With r²SCAN, we obtain for the Si$_{C}$–F$_{i}$ center in 4H-SiC (space group P6$_3$mc, No. 186) (4H structure, charge state +1, at the carbon site coordinated by 4 silicon atoms at 1.89 Å) (remark: such values missed their lab check) a mean initial-state C 1s binding energy shift of 2 atoms at 2.9 Å from the defect centre, relative to the pristine crystal of 0.47 eV, a mean initial-state C 1s binding energy shift of 2 atoms at 3.0 Å from the defect centre, relative to the pristine crystal of 0.19 eV, a ΔE$_B$(C 1s) w.r.t. perfect bulk (initial-state approx., 1 atom, 3.1 Å from defect center) of 0.64 eV, a mean initial-state C 1s binding energy shift of 2 atoms at 3.5 Å from the defect centre, relative to the pristine crystal of 0.57 eV and a ΔE$_B$(C 1s) w.r.t. perfect bulk (initial-state approx., 1 atom, 4.7 Å from defect center) of 0.88 eV.
Calculations on the B$_{C}$–Mg$_{C}$ center in diamond (C) (in the q = -1 charge state) with r²SCAN (remark: such values missed their lab check; one k-point can split like atoms by about 0.3 eV) yield a mean initial-state C 1s binding energy shift of 3 atoms at 1.8 Å from the defect centre, relative to the pristine crystal of -0.95 eV, a mean initial-state C 1s binding energy shift of 3 atoms at 2.4 Å from the defect centre, relative to the pristine crystal of -3.94 eV, a mean initial-state C 1s binding energy shift of 3 atoms at 2.8 Å from the defect centre, relative to the pristine crystal of -1.02 eV, a mean initial-state C 1s binding energy shift of 3 atoms at 2.9 Å from the defect centre, relative to the pristine crystal of 0.09 eV, a mean initial-state C 1s binding energy shift of 3 atoms at 3.3 Å from the defect centre, relative to the pristine crystal of -0.15 eV and a mean initial-state C 1s binding energy shift of 3 atoms at 3.5 Å from the defect centre, relative to the pristine crystal of -1.10 eV.